Calculated properties

the gas-phase dissociative ionization e⁻ + CF3CH2I → CF3CHI + H⁺ + 2 e⁻, parent molecule: 1,1,1-trifluoro-2-iodoethane; ωB97M-V//ωB97X-D3(BJ); thermodynamic threshold (T = 0 K): 17.72 eV
anti-aligned ZrSe2-on-GaSe bilayer in the AbbA BaC registry, stacking written from the bottom layer up, anion sites capitalized, lattice mismatch fully accommodated by strain; optB86b-vdW (remark: not checked against measurements); calculated band gap: 0.41 eV